{"formula": "α-LiGaO2", "sg": "R-3m", "xc": "r2SCAN meta-GGA", "binding energy of a hydrogen-like donor [meV]": 34.85, "orbital radius of a hydrogen-like donor [Å]": 13.4, "static permittivity that screens a point charge": 15.3}
{"formula": "Pb6O(BO3)3Br", "sg": "Pbcm", "xc": "r2SCAN meta-GGA", "binding energy of a hydrogen-like donor [meV]": 42.82, "orbital radius of a hydrogen-like donor [Å]": 9.2, "static permittivity that screens a point charge": 19.5}